DFT results

Calculations on Cr1 Ni5 Zn4 [P4/mmm] with DFT (r2SCAN) yield a total magnetic moment per atom of 0.00 μB per atom.
With r²SCAN+rVV10, we obtain for C14H14CuN8O12 [P-1] a ⟨μ$_{spin}$(Cu)⟩ including induced moments of 1 μ_B.
With DFT (r2SCAN), we obtain for HfZrNb2Ge2 [I4mm] a shear modulus G of 68.3 GPa, a Young's modulus of elasticity of 179 GPa, a transverse contraction ratio of 0.31, a ρ of 9.02 g/cm³, a K of 154 GPa and a universal elastic anisotropy (A$_U$) of 3.4.
With r²SCAN+U, we obtain for Mn1 O8 Ti3 [P6$_3$mc] a ΔH$_f$ of -2.83 eV/atom.
With DFT (r2SCAN), we obtain for Mo1 Pt2 V1 [P4/mmm] a V 3d electron count per atom (filled states) of 3.9, a centroid of the occupied V 3d PDOS (E$_F$ = 0) of -1.87 eV, a Mo 4d electron count per atom (filled states) of 5.3, a centroid of the occupied Mo 4d PDOS (E$_F$ = 0) of -2.73 eV, a Pt 5d electron count per atom (filled states) of 8.8 and a centroid of the occupied Pt 5d PDOS (E$_F$ = 0) of -4.34 eV.
Calculations on ZnGa4Bi [C2/m] with DFT (r2SCAN) yield an ε″ (interband, 3 eV) of 20 and an ε″ (interband, 5 eV) of 4.1.
With r²SCAN+rVV10, we obtain for C$_{12}$H$_{14}$CoN$_4$O$_6$S$_2$ [P2$_1$/c] an electric field gradient V$_{zz}$ at Co of -15.9 ×10²¹ V/m², a quadrupole asymmetry parameter for cobalt of 0.25, a Co NQCC (absolute value) of 162 MHz, a highest ν$_{NQR}$(Co) of 34.5 MHz, an electric field gradient V$_{zz}$ at S of 21.6 ×10²¹ V/m² and a quadrupole asymmetry parameter for sulfur of 0.15.
Calculations on Mg1 Ni8 [I4/mmm] with DFT (r2SCAN) yield an average imaginary part of the interband relative permittivity (800–2500 nm) of 43.
With r²SCAN+rVV10, we obtain for Cl6 K1 Na2 Y1 [R3] an average electron effective mass of 12.00 m_0.
Calculations on Cu9 Si4 Sr1 [I4/mcm] with DFT (r2SCAN) yield a bulk elastic modulus of 136 GPa.
With r²SCAN+rVV10, we obtain for Br8 Ce2 Cu1 [P1] a total magnetic moment per atom of 0.08 μB per atom.
With r²SCAN+U, we obtain for FeTiIrO6 [P-31c] an electric field gradient V$_{zz}$ at Fe of -0.44 ×10²¹ V/m², a quadrupole asymmetry parameter for iron of 0.00, an electric field gradient V$_{zz}$ at Ti of 0.17 ×10²¹ V/m², a quadrupole asymmetry parameter for titanium of 0.00, a Ti NQCC (absolute value) of 0.990 MHz and a highest ν$_{NQR}$(Ti) of 0.212 MHz.